r2SCAN gives Pca2_1 ZrO$_2$:(La,Ga) with 3.12% La and 3.12% Ga on the cation sublattice and 1.56% charge-compensating V_O on the O sublattice (stress-free, one Zr$_{30}$LaGaO$_{63}$ SQS, homogeneous ferroelectric reversal, oxygen shifting across the cation planes via the Pbcm phase) (remark: not checked against measurements) a switching barrier of 130.7 meV per formula unit, an energy of the reversed state relative to the start, with the dopants left in place of -2.7 meV per formula unit and a spontaneous polarization (half the charge switched along c) of 67.8 μC/cm². LAK + Boltzmann transport with a constant mean free path gives Pd5In3 [Pbam] (r2SCAN structure, axes c < a < b) (remark: not checked against measurements) a transverse orbital magnetoresistance Δρ/ρ (averaged over three axes, with field times mean free path at 100 T nm) of 5.1 %, a transverse orbital magnetoresistance Δρ/ρ (averaged over three axes, with field times mean free path at 1000 T nm) of 85 %, a longitudinal orbital magnetoresistance Δρ/ρ (averaged over three axes, with field times mean free path at 100 T nm) of 3.8 % and a longitudinal orbital magnetoresistance Δρ/ρ (averaged over three axes, with field times mean free path at 1000 T nm) of 42 %. scalar-relativistic r2SCAN gives the O–Na pair (neutral atoms, isolated) (minimum-energy electronic state among those found) a highest occupied orbital energy (1.3 Å apart) of -4.82 eV, a highest occupied orbital energy (1.4 Å apart) of -4.68 eV, a highest occupied orbital energy (1.5 Å apart) of -4.53 eV and a highest occupied orbital energy (1.6 Å apart) of -4.39 eV. r2SCAN gives an In atom (bonded to 5 O; 3.97 Å from the defect) at interstitial H (charge -1; as a hydroxyl; nearest metals In at 2.4 Å, In at 2.5 Å, In at 2.6 Å, In at 2.7 Å and In at 2.9 Å) in In-Ga-Zn oxide (amorphous, 10:1:1 metal atomic ratio) (remark: such values missed their lab check, which had only other elements; a learned potential made the glass; the structure isn't a minimum in HSE06; it may ionize in a larger cell; metals trap two of the electrons, and in HSE06 such forms are almost never as stable as charge +1; includes a lasting rearrangement of the glass) a quadrupole coupling C_Q of ¹¹⁵In of -153 MHz and a field-gradient asymmetry η of 0.75.